Calculated properties

PBEsol run on Mn3Ni (P63/mmc) finished: E_f = -0.10 eV per atom
r2SCAN run on AlAg2BSe4 (I-4, no. 82) (remark: doubtful: it includes the strain energy of another functional's geometry) finished: E_f = -0.41 eV per atom
HSE06 run on Zr2Y3CaN6 (C2/m, no. 12) (remark: doubtful: it includes the strain energy of another functional's geometry) finished: E_f = -1.74 eV per atom
PET-MAD-S 1.6+D3(BJ) (machine-learned potential) run on BiSbTe3 (Pmn21) finished: E_f = -0.18 eV per atom
PET-OMat-S (machine-learned potential) run on In2ZnTi (P4/mmm, no. 123) finished: E_f = -0.11 eV per atom
rVV10 run on Y2NiGe2 (C2/m) (remark: doubtful: it includes the strain energy of another functional's geometry) finished: E_f = -0.74 eV per atom
r2SCAN+rVV10 run on PbGe2F6 (C2/m, no. 12) finished: E_f = -2.34 eV per atom
PBEsol run on PtCu2Al (C2/m) finished: E_f = -0.42 eV per atom